DFT results

Calculations on Ag₂Pt₂Ga [No. 71] with PBEsol yield a density of states within about 0.2 eV of the Fermi level of 0.240 states/eV per atom.

Calculations on Pd₅NiGe₄ [No. 6] with LDA yield a density of states within about 0.2 eV of the Fermi level of 0.204 states/eV per atom.

Calculations on CoMn₇ [No. 225] with HSE06 (remark: not the ground state; doubtful) yield a density of states within about 0.2 eV of the Fermi level of 0.759 states/eV per atom, a shear modulus (Hill average) of 156.3 GPa, a Young's modulus (Hill average) of 400.8 GPa, an elastic constant C11 of 422.3 GPa, an elastic constant C12 of 247.9 GPa and an elastic constant C44 of 230.9 GPa.

With r2SCAN, we obtain for FePtNi4 [Cmmm] (+4.5% biaxial strain in the (100) plane, other dimensions held) a density of states within about 0.2 eV of the Fermi level of 0.783 states/eV per atom, a spin polarisation near the Fermi level of -59.99 %, a largest spin moment on one atom of 3.344 μB and a mean in-plane stress, positive in tension of 16.28 GPa.

With PBEsol+SOC, we obtain for BaCuSeO6 [P312] a density of states within about 0.2 eV of the Fermi level of 0.569 states/eV per atom.

With LAK, we obtain for GeSe₃ [No. 11] (-0.8% biaxial strain parallel to (001)) a density of states within about 0.2 eV of the Fermi level of 0.073 states/eV per atom.

Calculations on TaTi₂S₂Se₄ [No. 8] with r2SCAN+D3(BJ) yield a density of states within about 0.2 eV of the Fermi level of 0.424 states/eV per atom, a shear modulus (Hill average) of 29.42 GPa, a Young's modulus (Hill average) of 71.14 GPa and a Poisson's ratio (Hill average) of 0.209.

With LDA, we obtain for FeIr₃ [No. 139] a density of states within about 0.2 eV of the Fermi level of 1.243 states/eV per atom, a mean Fermi velocity of 3.714 10⁵ m/s, a spin polarisation near the Fermi level of 2.52 % and a largest spin moment on one atom of 2.092 μB.

With PBEsol, we obtain for ScRhNiSn [No. 216] a density of states within about 0.2 eV of the Fermi level of 0.682 states/eV per atom and a mean Fermi velocity of 4.325 10⁵ m/s.

With r2SCAN+D3(BJ), we obtain for Hf₃SSe₃Te₂ [No. 156] a density of states within about 0.2 eV of the Fermi level of 0.158 states/eV per atom.

With BLYP, we obtain for La₂Sn₂Ge [No. 63] a density of states within about 0.2 eV of the Fermi level of 0.730 states/eV per atom.

With vdW-DF-cx, we obtain for Sr₂MgNbO₆ [No. 12] (-1.5% biaxial strain parallel to (001)) a density of states within about 0.2 eV of the Fermi level of 0.661 states/eV per atom.

Calculations on Ge₂CdBi₂ [No. 139] (in the Sn₂CdBi₂ lattice) with PBEsol+SOC yield a density of states within about 0.2 eV of the Fermi level of 0.681 states/eV per atom.

With r2SCAN, we obtain for Nb3Co3Pt2 [Pmm2] a density of states within about 0.2 eV of the Fermi level of 0.789 states/eV per atom, a spin polarisation near the Fermi level of -3.29 % and a largest spin moment on one atom of 2.012 μB.

Calculations on TaMoRuRh₅ [No. 25] (in the TaMoRuCo₅ lattice) with r2SCAN-L yield a density of states within about 0.2 eV of the Fermi level of 0.459 states/eV per atom.

With r2SCAN, we obtain for Cr₂Co₃ [No. 139] a density of states within about 0.2 eV of the Fermi level of 0.792 states/eV per atom and a spin polarisation near the Fermi level of 16.95 %.

With WC, we obtain for PtCoNi₂B₄ [No. 6] a density of states within about 0.2 eV of the Fermi level of 0.505 states/eV per atom.

With LAK, we obtain for AuCuTe [No. 63] a density of states within about 0.2 eV of the Fermi level of 0.080 states/eV per atom.

With r2SCAN, we obtain for Nb₃Cu₂Al₄ [No. 12] a density of states within about 0.2 eV of the Fermi level of 0.495 states/eV per atom.

Calculations on Na2AlF6 [P-3m1] (at 15 GPa) with BEEF-vdW yield a density of states within about 0.2 eV of the Fermi level of 1.010 states/eV per atom.

With rev-vdW-DF2, we obtain for a two-dimensional structure of tantalum disulfide (TaS₂) a density of states within about 0.2 eV of the Fermi level of 0.532 states/eV per atom.

With r2SCAN, we obtain for Ag₂CuS₂ [No. 14] (at a pressure of 8 GPa) a density of states within about 0.2 eV of the Fermi level of 0.367 states/eV per atom.

Calculations on Ti₂Rh [No. 139] with BLYP yield a density of states within about 0.2 eV of the Fermi level of 0.512 states/eV per atom and a mean Fermi velocity of 3.929 10⁵ m/s.

With PBEsol, we obtain for Nb2Al3 [Cmcm] a density of states within about 0.2 eV of the Fermi level of 0.582 states/eV per atom.